{"formula": "(11-20) Cd3Zn2S3Se2 surface", "sg": "R3m, no. 160", "case": "thickness t = 4.1 Å", "xc": "PBEsol", "ionization energy [eV]": 5.90}
{"formula": "(11-20) ordered NaCl0.5Br0.5 surface", "sg": "R-3m, no. 166", "case": "thickness t = 10.4 Å", "xc": "PBE", "ionization energy [eV]": 6.03}